Calculated properties

Formula  Symmetry  Case  Theory  Remark  Highest Γ-point phonon frequency [cm-1]
SrAgSCl  P4/nmm, tetragonal  +2.4% uniaxial strain along [001]  r²SCAN  without LO-TO splitting  276